Formula & Functional & Remark & Adatom jump rate per path on the terrace at 25 °C [s⁻¹] & Adatom jump rate per path on the terrace at 100 °C [s⁻¹] & Adatom jump rate per path on the terrace at 250 °C [s⁻¹] \\
\hline
Au monomer at an A step (square microfacet) on Os(0001) & transition-state theory on r2SCAN+rVV10 & this method missed its lab check on barriers & 3.4e+09 & 1.1e+10 & 3.9e+10 \\